First-principles data

Within r²SCAN and r²SCAN+rVV10, Al2MgSe2S2 [R-3m] is found to have a low-frequency dielectric constant of 7.9.
Within r²SCAN and r²SCAN+rVV10, bismuth scandium selenide (BiScSe3) [R3m] is found to have a low-frequency dielectric constant of 28.7.
Zn2Pt3O8 [C2/m] was studied in r²SCAN, where its low-frequency dielectric constant equals 11.1.
Within r²SCAN and r²SCAN+rVV10, ZnSr2AsP [Cmc2_1] is found to have a low-frequency dielectric constant of 17.4.
Within r²SCAN and r²SCAN+rVV10, cesium praseodymium sulfide (CsPrS2) [P6_3/mmc] is found to have a low-frequency dielectric constant of 12.2.
Within r²SCAN, Ca2(BO3)Cl [P21/c] is found to have a low-frequency dielectric constant of 7.4.
zinc rhodium selenide (ZnRh2Se4) [Fd-3m] was studied in r²SCAN, where its low-frequency dielectric constant equals 15.4.
ilmenite-type sodium manganese trichloride was studied in r²SCAN+U and HSE06, where its low-frequency dielectric constant equals 6.7.
Ca2BN2H [Pnma] was studied in r²SCAN, where its low-frequency dielectric constant equals 10.3.
Mg3TeSe2 [Cc] was studied in r²SCAN and r²SCAN+rVV10, where its low-frequency dielectric constant equals 6.9.
Within r²SCAN, barium scandium rhodium oxide (Ba3ScRhO6) [R-3c] is found to have a low-frequency dielectric constant of 15.1.
Within r²SCAN+U and HSE06, BaMnAlF7 [C2/c] is found to have a low-frequency dielectric constant of 11.4.
aluminum germanide (Al6Ge5) [R-3c] was studied in r²SCAN, where its low-frequency dielectric constant equals 37.2.
Within r²SCAN, barium iridium tantalum oxide (Ba4Ir3TaO12) [R-3m] is found to have a low-frequency dielectric constant of 23.8.
RbDyS2 [R-3m] was studied in r²SCAN and r²SCAN+rVV10, where its low-frequency dielectric constant equals 11.0.
rhenium gallium silicide (ReGaSi) [P4/nmm] was studied in r²SCAN, where its low-frequency dielectric constant equals 44.1.
Within r²SCAN, Be2PN3 [Cmc2_1] is found to have a low-frequency dielectric constant of 8.7.
magnesium beryllium selenide (MgBeSe2) [I-42d] was studied in r²SCAN, where its low-frequency dielectric constant equals 7.6.
potassium erbium oxide (KErO2) [R-3m] was studied in r²SCAN, where its low-frequency dielectric constant equals 13.1.
rubidium mercury sulfide (Rb6HgS4) [P6_3mc] was studied in r²SCAN and r²SCAN+rVV10, where its low-frequency dielectric constant equals 7.5.
Within r²SCAN+U and HSE06, strontium molybdenum fluoride (SrMoF5) [C2/c] is found to have a low-frequency dielectric constant of 5.1.
Within r²SCAN+U and HSE06, V4Mn2Ba3O14F2 [C2/m] is found to have a low-frequency dielectric constant of 10.3.
CoSeO3·2H2O [P21/c] was studied in r²SCAN+U and HSE06, where its low-frequency dielectric constant equals 6.3.
Measurements on TiTe3O8 (Ia-3) find a static permittivity of 36 (ceramic, at 4 GHz). Within r²SCAN, TiTe3O8 (titanium tellurite) [Ia-3] is found to have a low-frequency dielectric constant of 64.6.